Calculated properties

| formula | case | method | remark | result |
|---|---|---|---|---|
| the reaction HCl* → Cl* + H* on Rh(100) | - | harmonic transition-state theory on RPBE//rev-vdW-DF2 | no saddle, as the path falls straight to the products; a reactant or product has no intact minimum | log10 of the backward rate constant in site⁻¹ s⁻¹ at 300 °C and unit coverages 2.6 |
| diamond (C) | W(C), total magnetic moment 1 μB for q = +1 and 2 μB for q = 0 | r2SCAN meta-GGA | - | ΔQ (+1/0) 0.33 amu^½ Å; largest shift in atomic position between the relaxed +1 and 0 charge states 0.02 angstrom |